Simulation summary

ordered Ba0.5Sr0.5Bi2O6 (C2/m, monoclinic) | vdW-DF3-opt1 (remark: doubtful: it includes the strain energy of another functional's geometry) | mixing enthalpy with respect to P-31m SrBi2O6 and P-31m BaBi2O6: 6.587 meV per atom